Calculated properties

At the r2SCAN+rVV10 level, the reaction Ni* + F* + SiI4(g) → NiI* + SiFI3(g) at a top Ni atom (originally bonded to 5 F) on (110) surface of NiF₂ (1.20 nm² cell) (remark: not checked against measurements) shows a ΔE_rxn for the ligand-uptake step of -0.99 eV.
At the r2SCAN level, BAs (F-43m) with Zn on 3.12% of the B sites (1.1×10²¹ cm⁻³) (periodic array of neutral dopants, at the undoped r2SCAN lattice, no spin-orbit coupling) (remark: not checked against measurements) shows a depth of EF below the valence-band edge for rigid undoped-host bands with the same hole count of 0.391 eV and a rigid-band density of states at the Fermi level of the undoped host at the same hole concentration of 4.7e+21 per eV per cm³.
At the r2SCAN on HSE06 geometries level, oxygen replacing nitrogen next to carbon replacing nitrogen in wurtzite AlN (charge -1, spin 1/2, about Cs symmetry, nucleus: N with 4 Al at 1.86 to 1.91 Å, 1.9 Å from the atom with the most spin, mean of 2 alike) (remark: this charge is never the stable one; in a test radical the isotropic part was over 25% off the all-electron value) shows an isotropic hyperfine parameter A_iso of ¹⁴N of 29.6 MHz and a ¹⁴N dipolar HFCC A_dip (A∥ = A_iso + 2A_dip) of 1.85 MHz.
At the HISS level, Si on Hf's site next to a vacancy of O in monoclinic HfO2 (space group P21/c) (on the O site with 3 Hf neighbours at a mean 2.08 Å, net spin 0 μB at charge +2 and 1 μB at charge +1) (remark: one charge is never the lowest (negative U); such values missed their lab check) shows a vertical emission energy for radiative electron capture at charge state +2 of 0.26 eV and a vertical photoionisation energy for electron release from charge state +1 of 3.20 eV.
At the RPBE on r2SCAN geometries level, the recoil ejection of Al from the surface of bare Al(110) (kick along the outward normal to the Al atom, which has 11 Al-Al bonds to the surface and lies 1.28 Å below the highest atom, 0.90 nm² cell at 0 K) (remark: the same calculation in r2SCAN missed its lab check on differences between elements' cohesive energies) shows an unrelaxed binding energy of Al (cost of removal as a neutral atom, all atoms fixed) of 3.72 eV.
According to rev-vdW-DF2 on r2SCAN+rVV10 geometries, one Ne atom in amorphous-phase GeSe₂ (at one cell's bottleneck, in a ring of 10 Ge and 10 Se atoms, centred 2.53 Å from the nearest atom of the undisturbed glass, closest contact Ne to Se 2.77 Å) (remark: not checked against measurements; a learned potential made the glass; the top is approximate, as no saddle converged) has an Ea for permeation (highest transition state on the easiest route through the glass vs. the free gas) of 0.41 eV and a diffusion energy barrier ΔE_diff (top of the easiest pathway through the glass, with the lowest-energy site as zero) of 0.49 eV.
At the r2SCAN level, a Zn atom (neighbours O at 1.94, 2.02, 2.03 and 2.15 Å; nearest metal Zn at 2.84 Å; 2.38 Å from the defect) at interstitial H (charge +1; as a hydroxyl; nearest metals Zn at 2.2 Å, Zn at 2.4 Å, Zn at 2.6 Å, Zn at 2.7 Å and In at 2.8 Å) in amorphous indium zinc oxide with an atomic In:Zn ratio of 1:5 (remark: not checked against measurements; a learned potential made the glass; without the cell's charged background, about 0.2 eV higher per unit of positive charge; with the core hole its sign may differ) shows a Zn 1s BE shift (initial state only) vs. mean Zn BE of the defect-free film of 0.36 eV and an initial-state Zn 1s core-level shift (CLS) from the same atom's binding energy in the pristine structure of 0.21 eV.
At the ωB97M-V/SMD//B3LYP-D4 with 12 explicit outer waters and a learned potential's vibrations level, the aqueous conversion of [Ag(C2H4NO2)2]⁻ (linear, singlet, ligand bound by 2 amine N) to [Ag(C2H4NO2)2]⁻ (T-shaped, singlet, ligand bound by 2 amine N and 1 carboxyl O) (ligand, in any protonation state: glycinate) (remark: not checked against measurements; unsure by about 10 kJ/mol) shows a ΔG°(25 °C) of 13.0 kJ mol⁻¹.
According to transition-state theory on r2SCAN+rVV10, the reaction S-S + HBr → S-Br + H-S of one molecule with one S-S bond in amorphous-phase GeS₂ (at one 2.06 Å bond picked as typical, with the attacked S bonded to 1 S and 1 Ge, and the leaving S to 1 S and 1 Ge at an angle of 94° to the bond) (remark: not checked against measurements; a learned potential made the glass; may be several orders of magnitude too high; no tunnelling or back reaction) has a base-10 logarithm of the unimolecular rate constant in s⁻¹ for reaction of the pre-reactive complex at 25 °C of -15.9 and a common logarithm of the rate per bond in s⁻¹ at sorption equilibrium with 1 bar of gas at 25 °C of -16.9.
According to HSE06, iodine replacing arsenic in CuAu-ordered Ga₀.₅Al₀.₅As (an ordered alloy) (remark: a further charge may be stable) has a max. stable charge state q of 2 e and a lowest stable charge state of 0.00 e.
At the r2SCAN level, an O atom (bonded to 1 In and 2 Ga; 3.16 Å from the defect) at interstitial H (charge +1; as a hydroxyl; nearest metals Ga at 2.4 Å, Ga at 2.5 Å, Ga at 2.6 Å, Ga at 2.8 Å and Ga at 3.1 Å) in amorphous indium gallium oxide with an atomic In:Ga ratio of 1:5 (remark: not checked against measurements; a learned potential made the glass; includes a lasting rearrangement of the glass; without the cell's charged background, about 0.2 eV higher per unit of positive charge; with the core hole its sign may differ) shows an O 1s BE shift (initial state only) vs. mean O BE of the defect-free film of -0.43 eV and an initial-state O 1s core-level shift (CLS) from the same atom's binding energy in the pristine structure of -0.37 eV.
According to r2SCAN ΔSCF on r2SCAN+rVV10 geometries, a Cl atom (in Cl2HSi; bonded to Si; one of 2 alike) of reacted SiHCl3 (split into Cl2HSi (on P) and Cl (on In)) on pristine InP(110) (coverage 0.68 per nm²) (remark: not checked against measurements; other products may be lower) has an EB(Cl 2p3/2) − EB(Cl 2p3/2, Cl bonded to Si in SiHCl₃ gas) of -1.56 eV, an initial-state term of ΔEB(Cl 2p3/2) relative to Cl attached to Si in SiHCl₃ gas of 0.42 eV and a final-state contribution to the Cl 2p3/2 core-level shift relative to Cl bonded to Si in gas-phase SiHCl₃ of -1.98 eV.
At the ωB97M-V/SMD//B3LYP-D4 level, aqueous-phase Si–H scission by OH⁻ in the Si(SiH₃)₃-H cluster model of Si (4 further explicit waters, etchant at 1 mol/L, associative path) (remark: this method missed its lab check) shows a maximum Gibbs energy rise from the reactants or any minimum to a later transition state at 25 °C of 76.1 kJ mol⁻¹, a log10 of the Eyring rate constant per bond (s⁻¹) at 25 °C and 1 M etchant of -0.5 and a base-10 logarithm of the second-order rate constant per bond in L/(mol·s) from the Eyring equation at 25 °C and infinite dilution of -0.5.
According to HSE06 ΔSCF on r2SCAN geometries, an O atom (neighbours Ga at 1.93 Å (which has 5 O), Ga at 1.94 Å (4 O), Ga at 1.97 Å (3 O), Zn at 2.25 Å (6 O); 2.79 Å from the defect) at an O vacancy holding one H (charge -1; as H on metal; the missing O was bonded to 3 Ga; nearest metals Ga at 1.6 Å, Ga at 1.7 Å, Ga at 2.1 Å, Ga at 3.2 Å and Ga at 3.6 Å) in amorphous gallium zinc oxide with an atomic Ga:Zn ratio of 5:1 (remark: not checked against measurements; a learned potential made the glass; metals trap two of the electrons; without the cell's charged background, about 0.2 eV higher per unit of positive charge) has a ΔBE(O 1s) relative to the O mean in the defect-free film of 0.22 eV.
At the HSE06 level, niobium replacing zirconium next to germanium replacing zirconium in baddeleyite (ZrO₂) (charge -2, spin 1/2, about C1 symmetry, nucleus: O with 1 Nb at 2.15 Å and 3 Zr at 2.17 to 2.28 Å, 2.15 Å from the atom with the most spin) shows a smallest-magnitude principal value of the ¹⁷O hyperfine tensor of 4.24 MHz, an intermediate-magnitude principal value of the ¹⁷O hyperfine tensor of -4.95 MHz, a principal component of A(¹⁷O) with the largest absolute value of 5.37 MHz and a core spin-polarisation contribution to A_iso(¹⁷O) of 1.14 MHz.
According to r2SCAN-D4//ωB97X-D3(BJ), the vapor-phase exchange reaction [Ir(acac)(cod)] + BCl₃ → [Ir(cod)Cl] + BCl₂OC(CH₃)(CHC(CH₃)(O)) (acac: acetylacetonate, cod: 1,5-cyclooctadiene) (remark: not checked against measurements) has an enthalpy change at 298 K from the separated reactants to the singlet activated complex of step 1 of 2 of 2.8 kJ mol⁻¹.